ZnPtNbLi (space group F4̄3m, #216) / PET-OMat-S (machine-learned potential) / lowest Γ-point phonon frequency excluding acoustic modes (imaginary reported as negative) 170.1 cm⁻¹
L12 Ni3Co (space group Pm-3m), +1.6% biaxial strain in the (001) plane / SOGGA / lowest Γ-point phonon frequency excluding acoustic modes (imaginary reported as negative) 196.1 cm⁻¹